{"formula": "AgLi3", "sg": "Pm-3m, #221", "xc": "r2SCAN+D4", "remark": "doubtful: the cell and its end members may not have kept one structure", "energy of mixing from Li and Ag in the Fm-3m structure [meV/atom]": -72.49}
{"formula": "LiAg3", "sg": "Pm-3m", "xc": "r2SCAN+D4", "remark": "doubtful: the cell and its end members may not have kept one structure", "energy of mixing from Li and Ag in the Fm-3m structure [meV/atom]": -96.53}